Simulation summary

Ni at the Σ3 (111) symmetric tilt boundary about [1-10] in bcc Mo, substituting for Mo, 5.82 solute atoms per nm²; r²SCAN + Landauer transport (remark: this method missed its lab check on pure metals' clean boundaries); specific resistance added to the clean boundary's: -0.141 fΩ m²; specific resistance: 0.643 fΩ m²; mean electron reflection probability: 43.8 %; Landauer conductance per area: 0.6813 ×10¹⁵ S/m²
Al-decorated (20-21)[1-210] symmetric tilt grain boundary in hcp Ru, substituting for Ru, 1.39 solute atoms per nm²; PBEsol + Landauer transport (remark: the same calculation in r2SCAN missed its lab check on pure metals' clean boundaries; may not be converged); specific resistance added to the clean boundary's: 0.099 fΩ m²; specific resistance: 0.571 fΩ m²; mean electron reflection probability: 46.0 %; Landauer conductance per area: 0.8063 ×10¹⁵ S/m²
interstitial B at the Σ3 (111)[1-10] symmetric tilt grain boundary in CsCl-type NiAl, 7.04 solute atoms per nm²; PBEsol + Landauer transport (remark: the same calculation in r2SCAN missed its lab check on pure metals' clean boundaries; the solute changed the boundary's structure; may not be converged); specific resistance added to the clean boundary's: 0.445 fΩ m²; specific resistance: 1.12 fΩ m²; mean electron reflection probability: 55.0 %; Landauer conductance per area: 0.4886 ×10¹⁵ S/m²
Ni segregated at the fcc Cu Σ5 (310)[001] symmetric tilt GB, substituting for Cu, 1.24 solute atoms per nm²; LAK + Landauer transport (remark: the same calculation in r2SCAN missed its lab check on pure metals' clean boundaries; the solute hardly binds there; the solute's site lies off the boundary plane; may not be converged); specific resistance added to the clean boundary's: 0.018 fΩ m²; specific resistance: 0.175 fΩ m²; mean electron reflection probability: 16.7 %; Landauer conductance per area: 0.9511 ×10¹⁵ S/m²
P segregated at the fcc Rh Σ5 (310)[001] symmetric tilt GB, interstitial, 4.38 solute atoms per nm²; r²SCAN + Landauer transport (remark: this method missed its lab check on pure metals' clean boundaries; the solute changed the boundary's structure; may not be converged); specific resistance added to the clean boundary's: 0.021 fΩ m²; specific resistance: 0.546 fΩ m²; mean electron reflection probability: 56.3 %; Landauer conductance per area: 1.032 ×10¹⁵ S/m²